Calculated properties

Task: estimate the GGA-PBE result for InAlSb2 (P3m1).
Answer: single-crystal elastic constant C33 88.77 GPa and single-crystal elastic constant C44 18.83 GPa